Calculated properties

With r2SCAN+rVV10, we obtain for NdKTe2 [#166] an incompressibility of 30 GPa.